Simulation summary

| Crystal | Symmetry | Method | Result |
|---|---|---|---|
| Ca<sub>3</sub>O<sub>2</sub>Br<sub>2</sub> | C2/m | r2SCAN meta-GGA | ρ 3.33 g cm⁻³; energy relative to competing phases 62 meV atom⁻¹; cohesive energy per atom 4.85 eV atom⁻¹ |
| WZnN<sub>2</sub> | R3m | r2SCAN meta-GGA | ρ 11.65 g cm⁻³; energy relative to competing phases 35 meV atom⁻¹; cohesive energy per atom 5.17 eV atom⁻¹ |
| In<sub>2</sub>B | Immm | r2SCAN meta-GGA | ρ 6.51 g cm⁻³; energy relative to competing phases 148 meV atom⁻¹; cohesive energy per atom 3.51 eV atom⁻¹; N(E<sub>F</sub>) 0.34 per eV per atom |
| ScTi3CoPd11 | Amm2 | r2SCAN meta-GGA | ρ 9.94 g cm⁻³; energy relative to competing phases 29 meV atom⁻¹; cohesive energy per atom 4.90 eV atom⁻¹; N(E<sub>F</sub>) 0.30 per eV per atom |